DFT results

compound; symmetry; case; method; result
monoclinic Al2Ga2Sr3; No. 12; Tl_Al center, 1 of 8 replaced; HSE06 hybrid DFT; energy of substitution 0.0 eV
cubic BiGaZr6; No. 200; Hf_Zr center, 1 of 24 replaced; MACE-MPA-0 (machine-learned potential); energy of substitution 0.2 eV
Ti2CoIn; C2/m; (100) surface, 18.5 Å film; r2SCAN meta-GGA; WF 2.9 eV
monoclinic C4MoWZr2; No. 10; neutral Zr_Mo center, supercell size: 32 atoms; SOGGA; electronic DOS in a window of about ±0.4 eV centered on the Fermi energy 0.314 states/eV per atom